r2SCAN + T-matrix and Boltzmann transport predicts that a substitutional gadolinium impurity at the carbon site in 4H-SiC [P63mc] (4H polytype, quasi-cubic (k) C site, charge +2, 1 unpaired electron, Gd relaxed off the site, no free-carrier scattering, averaged over directions) (remark: this method missed its lab check on dopants that give free carriers; the defect's scattering is probably a little low; leaves out scattering by the defect's spin or reorientation; may not be converged in the phonon mesh) has a phonon thermal conductivity at 300 K and a defect density of 1 × 10¹⁷ cm⁻³ of 420 W/m-K, a lattice component of the thermal conductivity at 300 K with 1 × 10¹⁸ defects per cm³ of 378 W/m-K, a kL (300 K, defect conc. 1e19 cm⁻³) of 247 W/m-K and a κph (T = 300 K, N_def = 1 × 10²⁰ cm⁻³) of 86.7 W/m-K.

r2SCAN + T-matrix and Boltzmann transport gives K on In's site in ZnInGaO4 [R3m] (ordered model, charge -2, no free-carrier scattering, 1e20 defects/cm³, averaged over directions) (remark: this method missed its lab check on dopants that give free carriers; the defect's scattering is probably a little low; the real, disordered material conducts heat much less well) a lattice thermal conductivity at 300 K with defect scattering from force-constant changes only of 19.6 W/m-K.